r2SCAN+rVV10 predicts that ThOI in #166 has an energy above hull of 3 meV/atom, a cohesive energy of 6.29 eV/atom, a density of 7.89 g/cm³ and a formation energy with spin-orbit coupling of -2.724 eV/atom. r2SCAN gives Sr₄Nb₃O₁₀(PO₄) in #1 an energy above hull of 63 meV/atom, a cohesive energy of 6.28 eV/atom and a density of 4.88 g/cm³. r2SCAN predicts that the tantalum molybdenum sulfide Ta₄MoS₈ in #194 has a states at Fermi level with spin-orbit coupling of 0.10 per eV per atom. r2SCAN gives NbFePt6 in P4/mmm a volume of 15.2 Å³ per atom.